Simulation summary

At the SevenNet-l3i5 (machine-learned potential) level, Hf3SiO8 [Immm, No. 71] shows an alloy formation enthalpy from the P42/mnm parent compounds SiO2 and HfO2 of 94.59 meV/atom.